Simulation summary

Compound, System, Theory, Remark, Result
"substrate-free Hf0.5Zr0.5O2 film 6 cation layers thick, cut parallel to the (001) plane of the tetragonal P42/nmc crystal", "indices for lattice parameters 3.6, 3.6 and 5.2 Å, cation planes alternately Hf and Zr, ε_biaxial = -3%, pristine surfaces", HSE06 on r²SCAN+rVV10 geometries, this method missed its lab check; the k-mesh can miss a band edge, ionization energy from the bulk VBM averaged over both surfaces 8.93 eV
M-phase (P21/c) ZrO2 (110) film with 8 layers of metal ions and vacuum on both sides, with 5 adsorbed H2O per face in a 39 Å² surface unit cell, r²SCAN+rVV10, not checked against measurements; some molecules are loosely bound and turn easily; sensitive to the arrangement of H; the k-mesh can miss a band edge, E_vac − E_VBM averaged over both surfaces 6.79 eV; electron affinity χ (two-surface average) 2.46 eV; computed energy band gap (counting any surface states) 4.34 eV
M-phase (P21/c) HfO2 (010) film with 6 layers of metal ions and vacuum on both sides, with 2 adsorbed H2O per face in a 26 Å² surface unit cell, HSE06 on r²SCAN+rVV10 geometries, this method missed its lab check; sensitive to the arrangement of H; the k-mesh can miss a band edge, ionization energy from the bulk VBM averaged over both surfaces 6.69 eV